{"formula": "(100) tetragonal Ca2Ag surface", "sg": "I4/mmm, tetragonal", "case": "5.5 Å film", "xc": "HISS", "calculated band gap [eV]": 0.00}
{"formula": "(010) orthorhombic Sc2S3 surface", "sg": "Fddd, orthorhombic", "case": "7.7 Å film", "xc": "vdW-DF3-opt1", "calculated band gap [eV]": 1.15, "experiment": "bulk Sc2S3 (Fddd): band gap = 2.8 eV"}